Computed values

Formula	Space group	Case	Functional	Remark	Result
Pt<sub>9</sub>CrNb<sub>2</sub>	#123	-	r2SCAN meta-GGA	-	mean density of states in a window of roughly ±0.4 eV centred on E<sub>F</sub> 0.508 states/eV per atom; spin polarization ratio near the Fermi energy 31.56 %; maximum local spin moment 3.666 Bohr magnetons
CuTlF<sub>3</sub>	#140	neutral Cu monovacancy, 30-atom cell	optB88-vdW	doubtful: the average over energy may be far from the value at the Fermi level itself, and can even change the other way	mean density of states in a window of roughly ±0.4 eV centred on E<sub>F</sub> 0.314 states/eV per atom
GaAlPt<sub>12</sub>Hf<sub>2</sub>	#139	-	HSE06 hybrid DFT	-	mean density of states in a window of roughly ±0.4 eV centred on E<sub>F</sub> 0.395 states/eV per atom; highest zone-center phonon frequency of the computed cell 220.6 1/cm; mixing energy relative to HfPt<sub>6</sub>Ga and HfPt<sub>6</sub>Al in the P4/mmm structure 0.610 meV per atom
Ga2Al3N4P	R3m	-	DFT-LDA	-	mean density of states in a window of roughly ±0.4 eV centred on E<sub>F</sub> 0.078 states/eV per atom
PdPt<sub>7</sub>Ge<sub>3</sub>Si<sub>5</sub>	#6	neutral Pd on the Ge site (next to 2 Ge, 2 Pd and 4 Pt), 32-atom cell	HSE06 hybrid DFT	-	mean density of states in a window of roughly ±0.4 eV centred on E<sub>F</sub> 0.190 states/eV per atom
W<sub>3</sub>Re<sub>2</sub>Ta<sub>2</sub>	#8	-	r2SCAN meta-GGA	-	mean density of states in a window of roughly ±0.4 eV centred on E<sub>F</sub> 0.468 states/eV per atom; mixing energy relative to Ta<sub>2</sub>W<sub>5</sub> and Ta<sub>2</sub>Re<sub>5</sub> in the C2/m structure -56.21 meV per atom
Ru<sub>2</sub>BC<sub>3</sub>	#42	-	r2SCAN meta-GGA	-	mean density of states in a window of roughly ±0.4 eV centred on E<sub>F</sub> 0.517 states/eV per atom; VRH shear modulus G 123.6 GPa; Young's modulus (Voigt–Reuss–Hill average) 316.2 GPa; highest zone-center phonon frequency of the computed cell 1334 1/cm; Poisson's ratio (Voigt–Reuss–Hill average) 0.279; isotropic aggregate V<sub>P</sub> 7.253 km s⁻¹
Sn<sub>7</sub>Rh<sub>5</sub>	#107	neutral Rh monovacancy (10-fold site), 36-atom cell	DFT (PBEsol)	-	mean density of states in a window of roughly ±0.4 eV centred on E<sub>F</sub> 0.435 states/eV per atom
CrTi3C2N2	P4mm	P substituting for C (next to 1 Cr and 5 Ti), 1 in 8	TM	-	mean density of states in a window of roughly ±0.4 eV centred on E<sub>F</sub> 0.292 states/eV per atom; spin polarization ratio near the Fermi energy 0.43 %; total magnetization of the cell 0.216 Bohr magnetons; maximum local spin moment 2.286 Bohr magnetons
Zr<sub>2</sub>Mg	#12	Hf-on-Zr substitution, 1 in 24	HSE06 hybrid DFT	-	mean density of states in a window of roughly ±0.4 eV centred on E<sub>F</sub> 0.479 states/eV per atom
Ni<sub>5</sub>Co<sub>3</sub>Ti	#44	-	DFT (PBEsol)	-	mean density of states in a window of roughly ±0.4 eV centred on E<sub>F</sub> 1.220 states/eV per atom; spin polarization ratio near the Fermi energy -53.48 %; maximum local spin moment 1.413 Bohr magnetons; mixing energy relative to TiNi<sub>8</sub> and TiCo<sub>8</sub> in the I4/mmm structure 26.64 meV per atom
CuPt<sub>6</sub>Co<sub>4</sub>Fe	#25	-	r²SCAN+rVV10	-	mean density of states in a window of roughly ±0.4 eV centred on E<sub>F</sub> 0.708 states/eV per atom; spin polarization ratio near the Fermi energy -55.32 %; maximum local spin moment 3.341 Bohr magnetons
Al<sub>3</sub>Pt<sub>2</sub>Ir	#139	neutral Ir on the Pt site (next to 8 Al and 4 Ir), 24-atom cell	DFT (PBEsol)	-	mean density of states in a window of roughly ±0.4 eV centred on E<sub>F</sub> 0.224 states/eV per atom
Sr2MgAl7	P-4m2	Ge substituting for Al (site 3 of 5), 1 in 28	HSE12s	-	mean density of states in a window of roughly ±0.4 eV centred on E<sub>F</sub> 0.213 states/eV per atom
Be3Nb	R-3m	-	r2SCAN meta-GGA	-	mean density of states in a window of roughly ±0.4 eV centred on E<sub>F</sub> 0.285 states/eV per atom
LaRu2GeP	I4mm	-	HSE06 hybrid DFT	-	mean density of states in a window of roughly ±0.4 eV centred on E<sub>F</sub> 0.323 states/eV per atom
Sc2Zr3N4	P-3m1	Ti substituting for Sc, 1 in 8	r2SCAN meta-GGA	-	mean density of states in a window of roughly ±0.4 eV centred on E<sub>F</sub> 0.359 states/eV per atom; spin polarization ratio near the Fermi energy -6.41 %; maximum local spin moment 0.074 Bohr magnetons
Hf3V2Se10	P-1	-	rVV10	-	mean density of states in a window of roughly ±0.4 eV centred on E<sub>F</sub> 0.495 states/eV per atom; spin polarization ratio near the Fermi energy 68.71 %; maximum local spin moment 1.290 Bohr magnetons
SnGa<sub>2</sub>Ti<sub>5</sub>	#69	Sb-on-Sn substitution, 1 in 4	r²SCAN-L	-	mean density of states in a window of roughly ±0.4 eV centred on E<sub>F</sub> 1.244 states/eV per atom
Si<sub>3</sub>C	#164	-	DFT-LDA	-	mean density of states in a window of roughly ±0.4 eV centred on E<sub>F</sub> 0.221 states/eV per atom
tetragonal Rh<sub>2</sub>CuO<sub>4</sub>	-	Se-on-O substitution, 1 in 16	r2SCAN meta-GGA	-	mean density of states in a window of roughly ±0.4 eV centred on E<sub>F</sub> 0.659 states/eV per atom; spin polarization ratio near the Fermi energy -38.11 %; total magnetization of the cell 3.885 Bohr magnetons; maximum local spin moment 0.407 Bohr magnetons
CsCl-type FeCo	-	Sc-on-Co substitution, 12.5% Sc	DFT (PBEsol)	-	mean density of states in a window of roughly ±0.4 eV centred on E<sub>F</sub> 0.826 states/eV per atom; spin polarization ratio near the Fermi energy -56.36 %; total magnetization of the cell 32.01 Bohr magnetons; maximum local spin moment 2.601 Bohr magnetons
ZrMoSe4	Cm	-	optPBE-vdW	-	mean density of states in a window of roughly ±0.4 eV centred on E<sub>F</sub> 0.364 states/eV per atom
Ni2AgTe3	P-3m1	-	HSE06 hybrid DFT	-	mean density of states in a window of roughly ±0.4 eV centred on E<sub>F</sub> 0.178 states/eV per atom
2H-NbS2	P63/mmc	-	rVV10	-	mean density of states in a window of roughly ±0.4 eV centred on E<sub>F</sub> 0.729 states/eV per atom
HfPt4Se9Te	P3m1	neutral Pt vacancy (site 2 of 4), 45-atom cell	GFN1-xTB (tight binding)	-	mean density of states in a window of roughly ±0.4 eV centred on E<sub>F</sub> 0.438 states/eV per atom
Cs2TaBr4I2	I4/mmm	-	r2SCAN meta-GGA	-	mean density of states in a window of roughly ±0.4 eV centred on E<sub>F</sub> 0.771 states/eV per atom
NiRu<sub>2</sub>Mo	#123	neutral Mo on the Ni site, 32-atom cell	HSEsol	-	mean density of states in a window of roughly ±0.4 eV centred on E<sub>F</sub> 0.508 states/eV per atom
La<sub>8</sub>Si<sub>5</sub>As	#82	neutral As on the Si site (site 1 of 2), 28-atom cell	HISS	-	mean density of states in a window of roughly ±0.4 eV centred on E<sub>F</sub> 0.579 states/eV per atom
ScY<sub>3</sub>O	#221	-	r2SCAN meta-GGA	-	mean density of states in a window of roughly ±0.4 eV centred on E<sub>F</sub> 1.156 states/eV per atom
ZrIrSi	Pnma	-	r2SCAN meta-GGA	-	mean density of states in a window of roughly ±0.4 eV centred on E<sub>F</sub> 0.501 states/eV per atom
Pt<sub>2</sub>Zr<sub>2</sub>Te<sub>3</sub>Se<sub>5</sub>	#6	-	r²SCAN+rVV10	-	mean density of states in a window of roughly ±0.4 eV centred on E<sub>F</sub> 0.184 states/eV per atom